We ran DFT-r2SCAN on La3Au4Ga2 [C2/m] and found that its interband ε2 (0.5 eV) is 63, its interband ε2 (0.75 eV) is 52, its interband ε2 (1 eV) is 39, its interband ε2 (1.25 eV) is 29, its interband ε2 (1.5 eV) is 22 and its interband ε2 (2 eV) is 14.
When Cs4Na2BiSb [P-6m2, hexagonal] is calculated with r2SCAN+rVV10, the calculated least direct gap with spin-orbit coupling is 0.28 eV.
When Cr(PO4)F [C2/c] is calculated with r2SCAN+U, the electrons per atom (filled shells, Cr 3d) is 3.8, the band centre from the valence band top (filled shells, Cr 3d) is -3.47 eV, the electrons per atom (filled shells, P 3p) is 1.0, the band centre from the valence band top (filled shells, P 3p) is -5.58 eV, the electrons per atom (filled shells, O 2p) is 4.9 and the band centre from the valence band top (filled shells, O 2p) is -3.34 eV.
When BiHfIrO6 [P-31c, trigonal] is calculated with DFT-r2SCAN, the plasma frequency is 1.08 eV, the rms Fermi velocity is 1.59 ×10⁵ m/s, the resistivity times mean free path is 71.5 ×10⁻¹⁶ Ω m², the lowest plasma frequency is 1.03 eV, the highest plasma frequency is 1.17 eV and the resistivity times mean free path along best axis is 62.9 ×10⁻¹⁶ Ω m².